Calculated properties

According to ωB97M-V//r²SCAN+rVV10, the reaction O-Cu(hfac)* + H2O → O-Cu(OH)* + Hhfac (co-reactant's ligand exchange; following O-H* + Cu(hfac)2 → O-Cu(hfac)* + Hhfac; the grafted Cu is bonded to one O of the surface) on hydroxylated α-cristobalite SiO2(101) with 4.9 single silanols per nm² (1.63 nm² surface cell) (remark: not checked against measurements) has an adsorption energy before reaction (negative if bound) of -1.03 eV, a reaction energy (from the separated reactants to the separated products) of 0.94 eV, a reaction energy (from the separated reactants to the adsorbed products, before desorption) of 0.34 eV and a desorption energy of the gaseous product of 0.60 eV.